DFT results

At the r2SCAN+U level, Co7PtAs16O48 (C2/m) shows a formation energy of -1.38 eV/atom. At the r2SCAN+rVV10 level, ordered HfPtSn0.5Ge0.5 (R3m) shows a formation energy of -1.06 eV/atom. According to r2SCAN meta-GGA, RbNaTiGeO5 (Cmme) has a formation energy of -2.32 eV/atom. According to r2SCAN+rVV10, KNaSbAsF10 (P-1) has a formation energy of -2.67 eV/atom. At the HSE06 hybrid DFT level, CaInS2Cl (P3m1) shows a formation energy of -1.56 eV/atom. According to DFT (PBEsol), MgNiIrIn (F-43m) has a formation energy of -0.21 eV/atom. At the r2SCAN+rVV10 level, YO (P4/nmm) shows a formation energy of -3.21 eV/atom. At the r2SCAN meta-GGA level, Ni3CuAl3Si (R3) shows a formation energy of -0.49 eV/atom. According to r2SCAN meta-GGA, Li2Zn2S3 (P42/nmc) has a formation energy of -1.15 eV/atom. According to r2SCAN meta-GGA, Bi2Zr5O13 (P21/c) has a formation energy of -3.10 eV/atom. At the r2SCAN meta-GGA level, ZrGe2 (Fddd) shows a formation energy of -0.54 eV/atom. According to r2SCAN+rVV10, ordered OsTe1.5Se0.5 (P21) has a formation energy of -0.15 eV/atom.